First-principles data

| Crystal | Space group | Case | lab value | Functional | Remark | Result |
|---|---|---|---|---|---|---|
| BaCu2GeSe4 | I222 | biaxially strained by -1.5% in the (001) plane | unstrained BaCu2GeSe4 (trigonal, P31): density 5.451 g/cm³ (from X-ray cell) | DFT-r2SCAN | - | lattice parameter a 6.430 angstrom; unit-cell edge length b 7.551 angstrom; c-axis length 8.477 angstrom; ρ 5.269 g cm⁻³; average nearest-neighbor distance ⟨dNN⟩ 2.437 angstrom; minimum distance from Ge to its nearest neighbors 2.372 angstrom |
| C54 TiSi2 | Fddd | +2% biaxial strain in the (010) plane, other dimensions held | - | HISS | - | D(E) averaged from about 0.2 eV below to about 0.2 eV above EF 0.279 states/eV per atom |
| Hf2TaCN | R3m | - | - | PET-MAD-S 1.6 (machine-learned potential) | - | formation energy -1.1 eV per atom |
| ScInSSe | R3m | - | - | MACE-MPA-0 (machine-learned potential) | - | atomic volume 25 Å³ per atom |
| Ti3C | Cmmm | - | - | DFT-HSE06 | - | theoretical energy band gap 0.0 eV |
| wurtzite CdS | P6_3mc | uniaxially strained by +2% along [11-20] | unstrained CdS (hexagonal, P63mc): density 4.826 g/cm³ (single crystal, 298 K); unstrained CdS (wurtzite, P63mc): a = 4.135, c = 6.749 Å (298 K) | DFT-r2SCAN | - | lattice parameter a 4.158 angstrom; c-axis length 6.739 angstrom; ρ 4.687 g cm⁻³; average nearest-neighbor distance ⟨dNN⟩ 2.549 angstrom; minimum distance from S to its nearest neighbors 2.549 angstrom; distance from sulfur to the furthest atom in its first coordination sphere 2.555 angstrom |
| Sc2MgS4 | R3m | - | - | DFT-r2SCAN | - | static k value 18 |
| SrAg2Se2 | P-3m1 | keeping the SrAg2S2 lattice | - | DFT-HSE06 | - | theoretical energy band gap 1.6 eV |
| Ga3AlN3P | P3m1 | - | - | DFT (LDA) | doubtful: it includes the strain energy of another functional's geometry | formation energy -0.6 eV per atom |
| BaPb3SbSe2Br | Immm | - | - | PET-OMAD-S (machine-learned potential) | - | atomic volume 32 Å³ per atom |
| HfSn2S2Se4 | P3m1 | - | - | DFT-r2SCAN | - | CBM effective mass 0.43 m0 |
| LaAlSeS | Pm | biaxially strained by +1.6% in the (001) plane | - | DFT-HSE06 | - | theoretical minimum direct energy gap 1.384 eV |
| La2Au3Zn | Pmm2 | - | - | MACE-MPA-0 (machine-learned potential) | - | shear modulus (VRH average) 18.06 GPa; VRH Young's modulus 49.81 GPa; Poisson's ratio νH in the Hill approximation 0.379; longitudinal acoustic velocity (polycrystalline average) 2.943 km/s; transverse sound velocity vt of the polycrystalline aggregate 1.300 km/s; θD from the mean sound velocity 151.0 K |
| ZrTi3Pb2O4 | Amm2 | - | - | DFT-PBEsol | doubtful | transverse sound velocity vt of the polycrystalline aggregate 2.414 km/s; θD from the mean sound velocity 326.3 K |
| Zr4Sn2CN | P-3m1 | - | - | DFT-PBEsol | - | elastic constant C33 255.5 GPa; elastic constant C44 99.88 GPa; Poisson's ratio νH in the Hill approximation 0.260; longitudinal acoustic velocity (polycrystalline average) 5.829 km/s; transverse sound velocity vt of the polycrystalline aggregate 3.320 km/s; θD from the mean sound velocity 425.4 K |
| W2VC3 | Cm | - | - | PET-OMat-S (machine-learned potential) | - | formation energy -0.2 eV per atom |